| Formula | System | Theory | Remark | Result |
|---|---|---|---|---|
| Ge dangling bond (backed by two Si and one Ge) with N in place of the Ge near the interface of SiO2 on relaxed Si0.5Ge0.5(001) | 1.4 Å from interface 1 on the Si0.5Ge0.5 side | HISS | one site in one model; not checked against measurements | passivation reaction energy (negative if exothermic) exchanging atoms with N2 molecules and Ge (Fermi level at mid-gap of Si0.5Ge0.5) -0.53 eV |
| undercoordinated Ge site (one dangling bond, three bonds to Ge) occupied by N instead of Ge near the interface between a film of SiO2 and its Ge(001) substrate | Ge side of interface 2, d = 1.0 Å | HSE06 | one site in one model; not checked against measurements | passivation reaction energy (negative if exothermic) exchanging atoms with N2 molecules and Ge (Fermi level at mid-gap of Ge) 1.09 eV |